DFT results

crystal	system	method	remark	moment on the Ti solute atom [Bohr magnetons]
L12 Al$_{3}$Sc Σ5 (310)[001] symmetric tilt boundary with Ti replacing Al	with 0.95 solute atoms per square nanometre	LDA	the functionals differ on the solute's moment	0.00